Y₃ScGeBiTe₂ (space group Pm) by PET-MAD-S 1.6 (machine-learned potential) => bulk modulus 55 GPa
RhCu₂Al₃ (space group P-3m1) by DFT (PBEsol) => bulk modulus 159 GPa
HgZn3SSe3 (space group Cm) by DFT (PBEsol) => bulk modulus 64 GPa
CsY2TlSe4 (space group P-6m2) by DFT (PBEsol) => bulk modulus 41 GPa
Pd₆CuGa₅ (space group P2/m) by PET-MAD-S 1.6 (machine-learned potential) (remark: doubtful: it relaxed to a cell whose proportions differ from the given one's by over 8%) => bulk modulus 131 GPa
Y₃IrO (space group Cmcm) by SevenNet-l3i5 (machine-learned potential) => bulk modulus 104 GPa
BaAg₂Al (space group P6₃/mmc) by MACE-MPA-0 (machine-learned potential) => bulk modulus 38 GPa
ScHf2Rh4Zn (space group R-3m) by MACE-MPA-0 (machine-learned potential) (remark: doubtful: the cell is unstable against strain in DFT) => bulk modulus 168 GPa
LaYFe2CSi2 (space group Cm) by DFT (PBEsol) => bulk modulus 114 GPa
Ca₂Rh₆B (space group Fm-3m) by PET-OMAD-S (machine-learned potential) => bulk modulus 168 GPa
RhCu₃Al₆ (space group P3m1) by PET-MAD-S 1.6 (machine-learned potential) => bulk modulus 118 GPa
Sr₂CaRuO₆ (space group Fm-3m) by SevenNet-0 (machine-learned potential) (remark: not the ground state) => bulk modulus 115 GPa